Computed values

LaYIn2S6 in Pmn21; HSE06; calculated band gap: 2.48 eV
BaCaCdTe₃ in Cmcm, orthorhombic; r2SCAN0; calculated smallest direct gap: 3.310 eV
YCuNiP₂ in I-4m2, tetragonal; r2SCAN; formation energy: -0.89 eV per atom
MnGa4 in Im-3m, +1% biaxial strain in the (111) plane; rMS-RPBEl; magnetic moment: 0.00 μB per atom
YSc₂GaO in P4/mmm, tetragonal; WC; density of states within about 0.2 eV of the Fermi level: 0.679 states/eV per atom
InGa₂AlSbP₃ in Pm, monoclinic; TASK; hole mass (harmonic mean over directions): 0.234 m_e
Ag₄SiGeTe₆ in Cm, monoclinic; SevenNet-l3i5 (machine-learned potential); bulk modulus: 36 GPa
Ca2CdSeO6 in R3, on the lattice of Ca2CdTeO6; r2SCAN+D3(BJ)-ATM; static dielectric constant: 17.3
Cd₂Mn₃SSe₄ in R3m, rhombohedral, constrained to the Cd₂Zn₃SSe₄ lattice; HSE06; largest spin moment on one atom: 4.538 μB
Gd₃As₂Bi in P-3m1, trigonal; PBEsol; bulk modulus: 70 GPa
SnSiGe₂ in Fmm2, orthorhombic, under biaxial strain of +3% in the (010) plane; PBEsol; density of states within about 0.2 eV of the Fermi level: 0.087 states/eV per atom; energy relative to the unstrained cell: 13.35 meV/atom; mean in-plane stress, positive in tension: 2.719 GPa
VMnGa in I4mm, tetragonal; PBEsol (remark: without LO-TO splitting); highest zone-center phonon: 348 cm⁻¹
Ti2WC2 in R3m; optB88-vdW; density of states within about 0.2 eV of the Fermi level: 0.274 states/eV per atom
HfRuIrIn in F-43m, cubic; r2SCAN+rVV10; volume: 16.5 Å³ per atom
HfW₂S₆ in P-31m, trigonal; LDA; density of states within about 0.2 eV of the Fermi level: 0.455 states/eV per atom
NbOClBr₂ in C2, monoclinic, uniaxial strain ε = -2.4% along [100]; rVV10 (remark: without LO-TO splitting); highest zone-center phonon: 602 cm⁻¹
TaMnIrNi in Pmmm, on the lattice of VMnIrNi; LDA; density of states within about 0.2 eV of the Fermi level: 0.859 states/eV per atom; mean Fermi velocity: 3.206 10⁵ m/s; spin polarisation near the Fermi level: 3.11 %; largest spin moment on one atom: 1.446 μB
TiZn₂Si in P4/mmm, tetragonal, under biaxial strain of +2% in the (001) plane; r2SCAN; strain normal to the (001) plane: -1.198 %
Ba₂Sc₂P₂C in I4/mmm, tetragonal, constrained to the Ba₂Sc₂P₂O lattice; PBEsol; density of states within about 0.2 eV of the Fermi level: 0.282 states/eV per atom
Zr₂Zn₃Ge in Pmm2, orthorhombic; SG4; formation energy: -0.46 eV per atom
K₂WO₄ (potassium tungstate) in I-42m, tetragonal; HSE12; elastic constant C33: 19.71 GPa; elastic constant C44: 4.06 GPa; Poisson's ratio (Hill average): 0.390; longitudinal speed of sound in a polycrystal: 2.866 km/s; transverse speed of sound in a polycrystal: 1.217 km/s; elastic Debye temperature: 138.2 K
Rb₂PdS₂ in Immm, orthorhombic; r2SCAN+D3(BJ) (remark: without LO-TO splitting); highest zone-center phonon: 322 cm⁻¹
CdMn₄Se₄Te in Cm, monoclinic, constrained to the CdZn₄Se₄Te lattice; HISS; largest spin moment on one atom: 4.535 μB
LiInO₂ (lithium indium oxide) in R3m, rhombohedral; r2SCAN; density: 5.553 g/cm³; mean distance to the nearest neighbour: 2.193 Å; lattice constant a: 3.157 Å; lattice constant c: 15.98 Å; mean distance from the Li site to its 6 nearest neighbours: 2.331 Å
Zr₃TaCN₃ in Amm2, orthorhombic; PET-MAD-S 1.6 (machine-learned potential); shear modulus (Hill average): 145.7 GPa; Young's modulus (Hill average): 360.5 GPa; Poisson's ratio (Hill average): 0.237; longitudinal speed of sound in a polycrystal: 6.929 km/s; transverse speed of sound in a polycrystal: 4.067 km/s; elastic Debye temperature: 586.5 K
Ta₂Nb in I4/mmm, tetragonal; BEEF-vdW; elastic Debye temperature: 258.5 K
HgPb₂Sn₂Te₅ in Imm2, orthorhombic; PBEsol; density of states within about 0.2 eV of the Fermi level: 0.271 states/eV per atom
Al₃InGa₂As₂P₄ in C2, monoclinic; GFN1-xTB (tight binding); volume: 22.5 Å³ per atom
ScInN₂ in I4₁/amd, tetragonal; PBEsol; hole mass (harmonic mean over directions): 0.563 m_e; shear modulus (Hill average): 114.3 GPa; Young's modulus (Hill average): 286.6 GPa; elastic constant C11: 310.2 GPa; elastic constant C12: 124.2 GPa
Ga₃Al₂N₄P in Cm, monoclinic; r2SCAN; calculated band gap: 0.79 eV
RuNiCuAl2 in I4mm; PBEsol; lowest optical phonon at the zone centre (negative if imaginary): 143.4 cm⁻¹
InCu in Pmma, orthorhombic; r2SCAN+rVV10; formation energy: 0.08 eV per atom